DFT results

Task: estimate the DFT-PBEsol result for a (11-20)-oriented surface of ScAlN2 (No. 166) (4.5 Å thick film).
Answer: surface formation energy 3.18 J/m²

Task: estimate the DFT (LDA) result for a neutral zinc-site vacancy in ZnSiN2 (No. 156) (36-atom simulation cell) (remark: doubtful).
Answer: cell spin magnetic moment 0.220 μ_B and maximum local spin moment 0.021 μ_B

Q: What does DFT (LDA) give for Sb2SeSTe (No. 10) (remark: doubtful: it includes the strain energy of another functional's geometry)?
A: The formation enthalpy is -0.19 eV/atom.

Task: estimate the r2SCAN+D3(BJ) result for a nanosheet of In2TeSe (No. 160) (1-layer).
Answer: calculated energy band gap 1.58 eV

Task: estimate the DFT-PBE result for a neutral H interstitial in TaNb3N4 (P-6m2) (24-atom cell).
Answer: electronic density of states near the Fermi level (within about 0.4 eV) 0.096 states/eV per atom

Q: What does PET-MAD-S 1.6 (machine-learned potential) give for KTl2Bi (No. 225)?
A: The mean atomic volume is 33.4 Å^3/atom.

Q: What does DFT-PBEsol give for the (110) surface of Mg4ZnO5 (I4/m) (14.2 Å film)?
A: The surface formation energy is 1.72 J/m².

Q: What does DFT (LDA) give for a nanosheet of Ga2TeSe (No. 160) (3 ML) (remark: doubtful)?
A: The conduction band minimum below the vacuum level is 4.05 eV.

Task: estimate the DFT (LDA) result for a neutral niobium-site vacancy in C11b NbSi2 (27-site supercell, μ_Si at the Si-rich limit).
Answer: ΔEf 3.09 eV

Task: estimate the DFT-PBEsol result for ilmenite-type NaNbO3 (R-3) (remark: doubtful: it includes the strain energy of another functional's geometry).
Answer: formation enthalpy -2.55 eV/atom
Experiment gives NaNbO3 (Pbcm) a formation enthalpy of -1315.9 kJ/mol (298 K).

Task: estimate the DFT-PBEsol result for a (0001)-oriented surface of C40 VSi2 (12.6 Å thick film).
Answer: work function 4.19 eV
In the lab, VSi2 (P6222) shows a work function of 3.2 eV (298 K).

Task: estimate the r2SCAN+rVV10 result for SnReS4 (No. 187).
Answer: electronic density of states near the Fermi level (within about 0.4 eV) 0.309 states/eV per atom

Q: What does DFT (r2SCAN) give for a neutral tantalum-site vacancy in TaNbC2 (No. 166) (vs. pure elements, 28 atoms/cell)?
A: The ΔEf is 3.90 eV.

Q: What does HSE06@PBE give for a (100)-oriented surface of SnCd2F6 (No. 139) (4.0 Å thick film)?
A: The calculated energy band gap is 3.01 eV.

Task: estimate the DFT (r2SCAN) result for a (110)-oriented surface of zinc blende HfC (8.8 Å thick film).
Answer: conduction band minimum below the vacuum level 2.92 eV

Q: What does DFT-PBE give for TaWC2 (P-6m2)?
A: The electronic density of states near the Fermi level (within about 0.4 eV) is 0.495 states/eV per atom.